DFT results

Calculations on Li on Ga's site next to interstitial H in wurtzite GaN [P63mc] (charge 0, spin 1/2, about Cs symmetry) with r2SCAN on HSE06 geometries yield a sum of Ga atomic spin populations of -0.03 electrons, a sum of H atomic spin populations of 0.00 electrons, a sum of Li atomic spin populations of 0.03 electrons and a sum of N atomic spin populations of 1.00 electrons.

Calculations on a Re-on-Ga substitution (Re_Ga) in beta-gallia (q = +1, S = 3/2, 6-fold coordinated Ga site with a mean O–Ga distance of 2.00 Å, approximate Cs symmetry) with PBEsol on HSE06 geometries yield a sum of Ga atomic spin populations of 0.11 electrons, a sum of O atomic spin populations of 0.74 electrons and a sum of Re atomic spin populations of 2.15 electrons.